Q: What does hybrid DFT (HSE06) give for Ga2Si2O7 (C2/c)?
A: The computed smallest direct band-gap energy E_g,dir is 5.94 eV.

Task: estimate the hybrid DFT (HSE06) result for Ag2KAsSe4 (I-42m).
Answer: computed smallest direct band-gap energy E_g,dir 0.99 eV